Simulation summary

Compound; Case; Functional; Electronic density of states near the Fermi level (within about 0.2 eV) [states/eV per atom]
hcp hafnium metal; (0001) slab, 17.7 Å film; PBE; 1.057